DFT results

compound; space group; case; method; remark; result
GeO6Pd2; C2/m, no. 12; -; HSEsol; -; effective mass of electrons 0.96 m₀
Ga2GeTe(110) slab; I-42d, no. 122; 4.2 Å thick film; HSE06; -; surface formation energy 0.45 J m-2
Cl6CrCs2Pb; I4/m, no. 87; Sb replacing Pb (SbPb), 1/4 substitution; PBEsol; -; "average DOS within approximately ±0.4 eV of the Fermi level 0.168 states/eV per atom; electron spin polarization in an energy window around E_F 97.69 %; net spin magnetisation per cell 17 Bohr magnetons; highest spin moment of any atom 3.545 Bohr magnetons"
Mg3PtRu2Sn3(10-10) slab; P-62m, no. 189; 19.4 Å thick film; r2SCAN+SOC; doubtful; average DOS within approximately ±0.2 eV of the Fermi level 0.451 states/eV per atom
GaRhY(010) slab; Pnma, no. 62; 4.3 Å thick film; SG4; doubtful; average DOS within approximately ±0.2 eV of the Fermi level 0.884 states/eV per atom
Ga5Hf2Mo; I4/mmm, no. 139; -; PBEsol+DMFT; -; "largest screened d-shell local moment in the paramagnetic phase 0.181 Bohr magnetons; max. instantaneous d moment 1.726 Bohr magnetons"
AlCrSe3; Cmc21, no. 36; -; HSE12s; -; calculated band gap 1.21 eV
Ta2Mo3S10; Cm; sheet, 1 layer; HISS; -; work function 6.27 eV
InNbO4; P2/c, no. 13; Ag replacing Nb (AgNb), 1/4 substitution; mBEEF; -; "calculated largest gap near E_F 2.226 eV; calculated E_LUMO − E_HOMO 1.036 eV"
In2LaRh; Cmcm, no. 63; Ru replacing Rh (RuRh), 1/8 substitution; GAM; doubtful: it includes the strain energy of another functional's geometry; substitution energy E_sub 1.10 eV
Ba2CaO6Se(110) slab; Fm-3m, no. 225; 8.7 Å thick film; PBEsol; -; surface formation energy 1.23 J m-2
Al2SnZr5; Fmmm, no. 69; Sc replacing Zr (ScZr) (14-fold site), 1/20 substitution; PET-OMAD-S (machine-learned potential); -; substitution energy E_sub 0.11 eV
Au2CuSr(10-10) slab; R-3m, no. 166; 6.4 Å thick film; r2SCAN; -; "average nearest-neighbor distance ⟨d_NN⟩ 2.751 angstrom; separation of the film's two opposite outermost atomic planes 5.292 angstrom; shortest interatomic contact 2.544 angstrom"
HgPF6Br; -; sheet; HSE06; doubtful; EA 7.23 eV
Cu2Si2Yb(100) slab; I4/mmm, no. 139; 7.8 Å thick film; HISS; -; average DOS within approximately ±0.2 eV of the Fermi level 0.271 states/eV per atom
GeLa2Pd2; P4/mbm, no. 127; -; PBEsol; -; minimum optical phonon frequency ω_min at the Γ point (imaginary modes negative) 28.75 cm-1